First-principles data

With DFT-r2SCAN, we obtain for the (110) surface of MnRhNiGa (F-43m) (4.2 Å film) a work function φ of 4.50 eV.

Calculations on Ca6Mg2N (Fm-3m) with r²SCAN+D4 yield a DOS near E_F (about ±0.4 eV) of 0.751 states/eV per atom.

Calculations on a sheet of CaPS3 with DFT-HSE06 yield a calculated maximum bandgap in the neighbourhood of the Fermi energy of 3.850 eV and a calculated energy gap between occupied and unoccupied states of 3.850 eV.

With r²SCAN+rVV10, we obtain for V2OF4 (C2/c) a largest single-site spin moment (m_max) of 1.596 μB.